Q: What does r2SCAN give for Cd substituting for Pb (8-fold site) in Th5Pb4 [P63/mcm] (1 in 16)?
A: The lattice constant a is 9.808 Å, the lattice constant c is 6.643 Å, the mean distance from the doped site to its 8 nearest neighbours is 3.234 Å and the change in volume per atom is -0.535 %.